Calculated properties

Sr<sub>3</sub>IrO<sub>6</sub> [#1] | HSE06 | calculated bandgap energy 1.92 eV
C<sub>5</sub>H<sub>4</sub>N<sub>2</sub>O<sub>3</sub>S<sub>2</sub> [#2] | HSE06 | calculated bandgap energy 3.04 eV
Sr3MgGe2O8 [C2/c] | HSE06 | calculated bandgap energy 5.66 eV
Hf<sub>3</sub>Ni<sub>2</sub>Ge<sub>3</sub> [#63] | HSE06 | calculated bandgap energy 0.00 eV